GGA-PBEsol run on ruthenium carbide (space group #71), lattice parameters set to RuB values finished: mean density of states in a window of roughly ±0.2 eV centred on EF = 0.830 states/eV per atom, average Fermi velocity = 3.442 10⁵ m/s
mBEEF run on ZnZrF6 (space group R-3) finished: calculated energy gap = 7.0 eV
HSE run on Ti5In3 (space group #65) finished: mean density of states in a window of roughly ±0.2 eV centred on EF = 0.741 states/eV per atom
GGA-PBEsol run on ordered BaSn0.25Ge0.75O3 (space group #1), +2% biaxial strain parallel to (001) finished: harmonic mean of the directional hole effective masses = 2.842 m0, half-trace of the in-plane stress tensor (compression negative) = 2.017 GPa